When Cu₂MnSnTe₃S (space group Cm) (at 300 K) is calculated with r²SCAN+rVV10, the median phonon mean free path for heat conduction is 93 nm, the median phonon group velocity (heat-carrying modes) is 1.8 km/s and the median τ of heat-carrying phonons is 47 ps.
We ran r²SCAN on CaSi₂B₂O₈ (space group P1̄) (at 600 K) and found that its median phonon mean free path for heat conduction is 2.2 nm, its median phonon group velocity (heat-carrying modes) is 4.1 km/s and its median τ of heat-carrying phonons is 0.64 ps.
We ran r²SCAN on Ca₄SbPO (space group I4mm) (at 300 K) and found that its median phonon mean free path for heat conduction is 30 nm, its median phonon group velocity (heat-carrying modes) is 3.1 km/s and its median τ of heat-carrying phonons is 9.3 ps.
When BaAl₄O₇ (space group C2/c) (at 600 K) is calculated with r²SCAN, the median phonon mean free path for heat conduction is 9.8 nm, the median phonon group velocity (heat-carrying modes) is 3.0 km/s and the median τ of heat-carrying phonons is 4.8 ps.
We ran r²SCAN on rhombohedral praseodymium orthoaluminate (at 600 K) and found that its median phonon mean free path for heat conduction is 1.6 nm, its median phonon group velocity (heat-carrying modes) is 3.4 km/s and its median τ of heat-carrying phonons is 0.47 ps.
When Li8SiO6 (space group P63cm) (at 600 K) is calculated with r²SCAN, the median phonon mean free path for heat conduction is 12 nm, the median phonon group velocity (heat-carrying modes) is 5.1 km/s and the median τ of heat-carrying phonons is 2.3 ps.
When bismuth scandium oxide (space group C2/c) (at 600 K) is calculated with r²SCAN, the median phonon mean free path for heat conduction is 4.3 nm, the median phonon group velocity (heat-carrying modes) is 2.1 km/s and the median τ of heat-carrying phonons is 2.9 ps.
When Ca2MgTeO6 (space group P21/c) (at 300 K) is calculated with r²SCAN, the median phonon mean free path for heat conduction is 39 nm, the median phonon group velocity (heat-carrying modes) is 3.8 km/s and the median τ of heat-carrying phonons is 8.6 ps.
When Ag₂NiF₄ (space group Pbam) (at 300 K) is calculated with r²SCAN+U, the median phonon mean free path for heat conduction is 2.5 nm, the median phonon group velocity (heat-carrying modes) is 1.6 km/s and the median τ of heat-carrying phonons is 1.7 ps.
When ZnP2S6 (space group C2/c) (at 600 K) is calculated with r²SCAN, the median phonon mean free path for heat conduction is 22 nm, the median phonon group velocity (heat-carrying modes) is 2.6 km/s and the median τ of heat-carrying phonons is 8.2 ps.
We ran r²SCAN on CsCr₅S₈ (space group C2/m) (at 300 K) and found that its median phonon mean free path for heat conduction is 24 nm, its median phonon group velocity (heat-carrying modes) is 2.5 km/s and its median τ of heat-carrying phonons is 10 ps.
We ran r²SCAN on dysprosium ruthenate (space group Fd3̄m) (at 300 K) and found that its median phonon mean free path for heat conduction is 83 nm, its median phonon group velocity (heat-carrying modes) is 3.2 km/s and its median τ of heat-carrying phonons is 23 ps.
We ran r²SCAN+rVV10 on InAlAs2 (space group R3m) (at 600 K) and found that its median phonon mean free path for heat conduction is 65 nm, its median phonon group velocity (heat-carrying modes) is 2.3 km/s and its median τ of heat-carrying phonons is 29 ps.
When BaCrSn₂F₈ (space group P1̄) (at 300 K) is calculated with r²SCAN+U+rVV10, the median phonon mean free path for heat conduction is 7.5 nm, the median phonon group velocity (heat-carrying modes) is 1.9 km/s and the median τ of heat-carrying phonons is 3.7 ps.
When LiFePO4 (space group Cmcm) (at 300 K) is calculated with r²SCAN+U, the median phonon mean free path for heat conduction is 20 nm, the median phonon group velocity (heat-carrying modes) is 3.5 km/s and the median τ of heat-carrying phonons is 5.4 ps.
We ran r²SCAN on Er₂OS₂ (space group P2₁/c) (at 600 K) and found that its median phonon mean free path for heat conduction is 20 nm, its median phonon group velocity (heat-carrying modes) is 2.2 km/s and its median τ of heat-carrying phonons is 7.9 ps.